DFT results

Calculations on S_i at the fcc Cu asymmetric Σ75 (3 -4 0)/(2 -11 10) GB (52.2° misorientation) (position 57 in the MLIP stability order of 62 sites (most stable = 1), coverage of 1.04 solute atoms per nm²) with PBEsol (remark: not checked against measurements; it moved off that site as it relaxed; may depend on the cell's size) yield an E$_{seg}$ relative to the most stable site in bulk Cu (negative if bound) of -0.81 eV.